First-principles data

At the DFT (PBEsol) level, half-Heusler LiMgP (F4̄3m) shows a min. optical phonon freq. at Γ (imag. as negative) of 307.2 1/cm, a mean electronic dielectric constant ε∞ of 7.018, a long-wavelength index of refraction (isotropic average) of 2.649 and a signed birefringence (nε − nω) of 0.000.

At the DFT (PBEsol) level, tetragonal ordered Sc₀.₂₅Ga₀.₂₅Al₀.₅N (P4̄2m) (under an applied pressure of 5 GPa) shows a min. optical phonon freq. at Γ (imag. as negative) of 206.6 1/cm and a mean electronic dielectric constant ε∞ of 5.658.